Relaxed structures from a DFT study of an SnS-type monolayer of GeS; at +1% biaxial strain

They can include metastable forms, forms that only their symmetry keeps from distorting, and reference structures, such as a clean host or a free molecule. Many lattices were held, and may come from another functional.

A free-standing sheet (2 Ge and 2 S atoms), relaxed in r2SCAN+rVV10:
4
Lattice="4.6419 0 0 0 3.5702 0 0 0 17" pbc="T T F"
S 1.322 0 7.03
Ge 2.686 1.785 7.958
Ge 0.057 0 9.042
S 1.421 1.785 9.97

A free-standing sheet (2 Ge and 2 S atoms), relaxed in r2SCAN:
4
Lattice="4.737 0 0 0 3.5706 0 0 0 17" pbc="T T F"
S 1.351 0 7.033
Ge 2.721 1.785 7.954
Ge 0.078 0 9.046
S 1.448 1.785 9.967

A free-standing sheet (2 Ge and 2 S atoms), relaxed in PBEsol:
4
Lattice="4.0717 0 0 0 3.7735 0 0 0 17" pbc="T T F"
S 1.143 0 6.998
Ge 2.416 1.887 7.922
Ge 4.061 0 9.078
S 1.263 1.887 10.002

A free-standing sheet (2 Ge and 2 S atoms), relaxed in LDA:
4
Lattice="4.0042 0 0 0 3.7521 0 0 0 17" pbc="T T F"
S 1.112 0 7.009
Ge 2.388 1.876 7.907
Ge 3.983 0 9.093
S 1.254 1.876 9.991
